DFT results

HSE06 gives the (Al_In–Mg_In) defect complex in bixbyite indium oxide (charge 0, spin 1/2, on the In site with 6 O at a mean 2.18 Å and the In site with 6 O at a mean 2.19 Å, about C1 symmetry, nucleus: In with 6 O at 2.13 to 2.35 Å, 2.35 Å from the atom with the most spin) (remark: a lower, rearranged state exists; the isotropic part lacks core polarization) a smallest-magnitude principal component of the indium-115 hyperfine interaction of -34.4 MHz, an indium-115 hyperfine tensor eigenvalue with the second-largest absolute value of -36.1 MHz and a ¹¹⁵In hyperfine A-tensor eigenvalue with the largest absolute value of -41.2 MHz.